Relaxed structures from a DFT study of the aqueous cleavage of the Ge-Si bond of GeH2(SiH3)-SiH3 (a cluster model of SiGe) by F⁻; 2 further explicit waters

They can include metastable forms and fragments. Learned potentials proposed many of the starting structures.

The reactants' complex (1 F, 1 Ge, 12 H, 2 O and 2 Si atoms, charge -1, singlet), relaxed in B3LYP-D4 in a continuum of water:
18
pbc="F F F"
Si -2.315 1.053 -1.468
Ge -1.211 -0.785 -0.41
Si -0.764 -0.32 1.892
F 3.314 0.512 0.733
O 1.799 1.65 -0.978
O 2.543 -1.921 0.703
H -3.637 1.281 -0.829
H -2.53 0.786 -2.915
H -1.507 2.292 -1.332
H 0.108 -1.096 -1.155
H -2.105 -2.041 -0.518
H -2.019 0.119 2.559
H 0.238 0.769 2.014
H -0.255 -1.523 2.598
H 2.396 1.198 -0.303
H 1.301 0.926 -1.385
H 1.802 -1.94 0.08
H 2.841 -0.959 0.714

The products' complex (1 F, 1 Ge, 12 H, 2 O and 2 Si atoms, charge -1, singlet), relaxed in B3LYP-D4 in a continuum of water:
18
pbc="F F F"
Si 1.973 0.269 0.478
Ge 0.307 1.506 -0.688
Si -1.995 -1.082 1.496
F 1.155 0.132 -2.308
O -0.473 2.609 0.664
O 0.043 -2.177 -2.341
H 1.679 -1.186 0.427
H 3.312 0.501 -0.125
H 2.059 0.659 1.915
H -1.014 0.81 -1.051
H 0.765 2.6 -1.673
H -1.632 -1.899 0.313
H -2.574 -1.963 2.541
H -2.991 -0.055 1.106
H 0.198 3.176 1.073
H -0.78 -0.421 2.03
H 0.473 -1.27 -2.313
H -0.505 -2.212 -1.543

An intermediate (1 F, 1 Ge, 12 H, 2 O and 2 Si atoms, charge -1, singlet), relaxed in B3LYP-D4 in a continuum of water:
18
pbc="F F F"
Si -0.072 0.722 -1.888
Ge 1.877 0.277 -0.584
Si -1.531 1.228 1.8
F 2.648 1.971 -0.501
O 0.939 -2.079 -0.569
O -1.122 -2.022 1.187
H -0.22 2.183 -2.108
H -1.29 0.186 -1.239
H 0.096 0.06 -3.21
H 1.76 0.002 0.918
H 3.037 -0.459 -1.271
H -1.413 2.043 3.09
H -2.794 1.916 1.277
H -0.538 2.053 0.979
H 0.163 -2.099 0.053
H 0.618 -2.46 -1.401
H -1.264 -1.055 1.448
H -0.896 -2.468 2.019

An intermediate (1 F, 1 Ge, 12 H, 2 O and 2 Si atoms, charge -1, singlet), relaxed in B3LYP-D4 in a continuum of water:
18
pbc="F F F"
Si -0.116 -1.99 -0.694
Ge 1.728 -0.492 -0.439
Si -0.229 0.398 2.471
F 2.526 -0.51 -2.105
O -1.983 1.824 -0.004
O -0.995 1.064 -2.476
H -1.382 -1.348 -0.273
H -0.219 -2.415 -2.114
H 0.131 -3.187 0.149
H 1.445 1.01 -0.291
H 2.906 -0.972 0.425
H 0.871 1.025 3.328
H -0.639 -0.678 3.478
H 0.729 -0.529 1.686
H -1.504 1.447 0.793
H -1.934 2.785 0.119
H -1.293 1.335 -1.575
H -0.042 1.232 -2.479
